Simulation summary

P-4m2 Si3Ge with 7.5×10²⁰ Ti atoms/cm³ occupying 6.25% of the Ge positions, long-range-ordered alloy, regularly spaced neutral dopants, constrained to the pristine r2SCAN cell, no SO coupling
functional: r²SCAN
remark: not checked against measurements; the conduction band edge is ill-defined
ΔE of the lowest split CBM level (doped minus undoped): -0.153 eV
spectral weight carried by the lowest level arising from the conduction-band-edge splitting: 44 %
ΔE of the second-lowest split CBM level (doped minus undoped): 0.285 eV
spectral weight of the second-lowest level of the split conduction band edge: 42 %

hydroxyl-terminated alpha-Al2O3(0001) with 5.1 terminal and 5.1 bridging OH groups per square nanometer, C atom (bonded to 3 H and C) of intact adsorbed EtOH, adsorption density 0.73 nm⁻²
functional: PBEsol ΔSCF on r²SCAN+rVV10 geometries
remark: not checked against measurements; a bond of the surface opens
C 1s core-level shift relative to C bonded to 3 H and C in gas-phase EtOH: 0.46 eV

isolated slab with 6 metal-atom layers built from bulk ferroelectric Pca21 ZrO2 in the (010) orientation, polar axis c, 2×1 cell, bare, doped with 2 N for O and 1 O vacancy per 54 Å² cell, dopants in the middle layers
functional: PBEsol on r²SCAN+rVV10 geometries
remark: not checked against measurements; includes a rearrangement of a face
ΔE_sol (reactant NH3, product H2O): 2.371 eV per N
abs. change in face-to-face E_vac offset (doped vs. undoped): 0.00 eV

additional nickel atom in the amorphous MgSiO3 matrix, q = -1, midgap Fermi level, mean over the most stable site in each supercell
functional: r²SCAN+rVV10 on r²SCAN geometries
remark: not checked against measurements; a learned potential made the glass
E_sol (ref. bulk Ni): 3.35 eV
solution energy relative to a free nickel atom: -1.49 eV

TaN [P-62m], Ar migration by the interstitial mechanism, on the way Ar takes a site of N and pushes that atom out, at the highest saddle for diffusion in three dimensions, Ar next to 4 Ta and 6 N, host N displaced off the lattice sites
functional: r²SCAN
d_min(Ar-Ta): 2.27 Å
d_min(Ar-N): 2.37 Å
offset of the argon atom from the closest occupied tantalum site (perfect-crystal position): 1.78 Å
shortest Ar–V_N distance: 2.2 Å

the reaction Rh(acac)2* + H* → Rh(acac)* + Hacac* on Al/Rh-terminated RhAl(110), Hacac: acetylacetone (enol), acac: acetylacetonate
functional: harmonic transition-state theory on optB88-vdW//rev-vdW-DF2
remark: the same calculation in rev-vdW-DF2 missed its lab check on barriers; the saddle is only one stage's, and another may be higher; a lower path, on which other bonds change too, may exist; the barrier may be far too high, as the path may not begin at the reactant's lowest pose; DFT didn't follow the whole path
log10(k_f/s⁻¹) at 200 °C, per site at unit coverages: -4.2
log10(k_f/s⁻¹) at 300 °C, per site at unit coverages: -1.0
log10(k_f/s⁻¹) at 400 °C, per site at unit coverages: 1.2
base-10 logarithm of the per-site reverse rate constant in s⁻¹ at 300 °C and unit coverages: 0.3

wurtzite AlN, gallium replacing aluminum adjacent to magnesium replacing aluminum, in the q = -1 charge state
functional: r²SCAN
q_Bader(Al) for one atom 3.8 Å from the defect center: 2.41 e
avg. Bader charge (2 Al sites, 4.4 Å from defect center): 2.41 e

normal near-interface Si-Si bond with Cl introduced at the site in model 2 of the SiO2/Si(001) stack, distance from interface 1 into the Si: 1.9 Å
functional: r²SCAN
remark: one site in one model; the defect moves or rebonds away from this site; its rebonding leaves an atom further out short of a bond; not checked against measurements
E_b(Cl) at constant q = 0 (vs. free Cl atom, E_b > 0 means bound): 1.83 eV

amorphous Ga-Zn-O with Ga:Zn = 1:2, O atom (bonded to 4 Zn at 1.95 to 2.01 Å), quenched, defect-free, sample ID 6
functional: LAK on r²SCAN geometries
remark: such values missed their lab check; a learned potential made the glass
electric quadrupole coupling constant C_Q of the O-17 nucleus: 2.66 MHz

AlRu [Pm-3m, no. 221], chromium diffusing by the vacancy mechanism, occupying the Ru lattice site, associated with a missing Ru atom
functional: optB86b-vdW on r²SCAN geometries
remark: the same calculation in r2SCAN missed its lab check; an upper bound
diffusion activation energy at constant vacancy concentration: 2.09 eV

amorphous In-Zn-O with In:Zn = 1:5, O atom (bonded to 1 In and 2 Zn; 3.64 Å from the defect) at interstitial H (charge -1; as a hydroxyl; nearest metals Zn at 2.4 Å, Zn at 2.5 Å, Zn at 2.7 Å, Zn at 2.8 Å and In at 2.8 Å)
functional: r²SCAN
remark: such values missed their lab check; a learned potential made the glass; it may ionize in a larger cell; metals trap two of the electrons, and in HSE06 such forms are almost never as stable as charge +1; includes a lasting rearrangement of the glass; the sign means little, as η is near 1
electric quadrupole coupling constant C_Q of the O-17 nucleus: -3.21 MHz
η_Q: 0.97

bare GaAs(110), reaction PH3(g) → PH2* + H* (dissociative adsorption; PH2 goes to the Ga atom and H to the Sb atom) at two bonded surface atoms (bare Ga and bare Sb), periodic surface cell, 1.35 nm²
functional: RPBE//r²SCAN+rVV10
remark: r2SCAN+rVV10 missed its lab check on barriers
E_a from the adsorbed state: 1.36 eV
E_TS − E(separated reactants): 1.20 eV
E_a,rev: 0.53 eV

Si on C's site near the interface of SiO2 on 4H-SiC(1-100), 2.1 Å into the 4H-SiC from interface 2, at a site bonded to 4 Si
functional: HSE06
remark: one site in one model; a metastable level; this method missed its lab check
E_vert(+1 → 0) − E_V in 4H-SiC: 0.87 eV
Franck-Condon shift in the final state of the +1 → 0 charge transition: 0.53 eV
ΔQ (+1/0): 1.2 amu^½ Å

Mo(CH2CHCH2)4 on Mo(110) with 9.1 preadsorbed O atoms per nm², cell cross-section 1.75 nm^2
functional: rev-vdW-DF2
remark: this method missed its lab check on clean surfaces; it binds differently on the clean surface
adsorption energy relative to that on the clean surface (positive = destabilized): 1.03 eV

β-Si3N4 [P63/m], C on Si's site next to a vacancy of N, on the N site with 3 Si neighbours at a mean 1.74 Å, net spin 1 μB at charge -2 and 0 μB at charge -3, in a metastable form at charge -2
functional: DD-r²SCAN
remark: it has rearranged away from the named sites; the same atoms are lower as another defect; such values missed their lab check
Franck–Condon relaxation energy in charge state -2 after a vertical transition from charge state -3: 1.44 eV
Huang–Rhys factor on the q = -2 potential energy surface, starting from the q = -3 structure: 22
1D effective phonon energy ħΩ, charge -2, -2/-3 CCD: 60 meV
Franck–Condon relaxation energy in charge state -3 after a vertical transition from charge state -2: 1.05 eV
Huang–Rhys factor on the q = -3 potential energy surface, starting from the q = -2 structure: 16
1D effective phonon energy ħΩ, charge -3, -2/-3 CCD: 57 meV

diffusion of the pair of substitutional P and a vacancy on Cu sites along the Σ5 (310)[001] symmetric tilt grain boundary in θ-CuAl2
functional: RPBE
remark: not checked against measurements; a lower path may exist
migration activation energy E_a,m parallel to [001]: 1.02 eV